Within r²SCAN on HSE06 geometries, As_{Ga} in GaN (charge +1, spin 1/2, about C3v symmetry, nucleus: N with 4 Ga at 1.93 to 1.95 Å, 3.05 Å from the atom with the most spin, mean of 3 alike) (remark: this charge is never the stable one) is found to have a quadrupole coupling eQVzz/h of ¹⁴N of -0.16 MHz and a net spin on the atom (in its Voronoi cell) of 0.013 electrons.

Within r²SCAN on HSE06 geometries, Ge_{Si} in β-Si₃N₄ (charge -1, spin 1/2, about Cs symmetry, nucleus: N with 2 Si at 1.65 to 1.69 Å and 1 Ge at 1.92 Å, 1.92 Å from the atom with the most spin, mean of 2 alike) (remark: this charge is never the stable one) is found to have a quadrupole coupling eQVzz/h of ¹⁴N of -1.81 MHz and a net spin on the atom (in its Voronoi cell) of 0.168 electrons.

Within DD-PBE0 on HSE06 geometries, V_{Al}–Hᵢ in AlN (charge -1, spin 1/2, about Cs symmetry, nucleus: N with 4 Al at 1.89 to 1.90 Å, 2.88 Å from the atom with the most spin) (remark: the sign means little, as η is near 1) is found to have a quadrupole coupling eQVzz/h of ¹⁴N of 0.11 MHz.

N on O's site next to N on O's site in monoclinic HfO2 [P21/c] (charge +1, spin 1/2, on the O site with 3 Hf at a mean 2.08 Å and the O site with 3 Hf at a mean 2.08 Å, about C1 symmetry, nucleus: N with 1 N at 1.36 Å and 3 Hf at 2.19 to 2.20 Å, part of the defect, 1.36 Å from the atom with the most spin) was studied in HSE (remark: the sign means little, as η is near 1), where its quadrupole coupling eQVzz/h of ¹⁴N equals 3.65 MHz and its field-gradient asymmetry η equals 0.90.

N_{O}–V_{O} in HfSiO₄ [I4₁/amd] (charge +2, spin 1/2, about Cs symmetry, nucleus: N with 1 Si at 1.77 Å and 2 Hf at 2.20 to 2.26 Å, part of the defect and with the most spin) was studied in r²SCAN on HSE06 geometries, where its quadrupole coupling eQVzz/h of ¹⁴N equals 5.16 MHz and its net spin on the atom (in its Voronoi cell) equals 0.852 electrons.

V_{N} in sinoite (Si₂N₂O) (charge 0, spin 1/2, about C1 symmetry, nucleus: N with 3 Si at 1.71 to 1.73 Å, 1.72 Å from the atom with the most spin) was studied in r²SCAN on HSE06 geometries (remark: a lower, rearranged state exists; the state is in doubt), where its quadrupole coupling eQVzz/h of ¹⁴N equals -1.95 MHz and its net spin on the atom (in its Voronoi cell) equals 0.036 electrons.

N on O's site in HfZrO4 [Pc] (polar orthorhombic phase, Hf and Zr in alternate (001) planes, charge +2, spin 1/2, on the O site with 2 Hf and 1 Zr at a mean 2.11 Å, about C1 symmetry, nucleus: N with 1 O at 1.38 Å, 1 Hf at 2.10 Å and 1 Zr at 2.22 Å, part of the defect and with the most spin) was studied in r²SCAN on HSE06 geometries, where its quadrupole coupling eQVzz/h of ¹⁴N equals -7.03 MHz and its net spin on the atom (in its Voronoi cell) equals 0.743 electrons.

Nᵢ in c-BN (charge +1, spin 1, about D2d symmetry, nucleus: N with 4 B at 1.52 to 1.58 Å, 2.25 Å from the atom with the most spin, mean of 8 alike) was studied in PBEsol on HSE06 geometries (remark: the sign means little, as η is near 1), where its quadrupole coupling eQVzz/h of ¹⁴N equals -0.45 MHz.

Within r²SCAN on HSE06 geometries, interstitial C next to interstitial N in diamond cubic Si [Fd-3m] (charge 0, spin 1/2, about Cs symmetry, nucleus: N with 3 Si at 1.72 to 1.77 Å, part of the defect, 2.56 Å from the atom with the most spin) is found to have a quadrupole coupling eQVzz/h of ¹⁴N of -1.81 MHz and a net spin on the atom (in its Voronoi cell) of -0.002 electrons.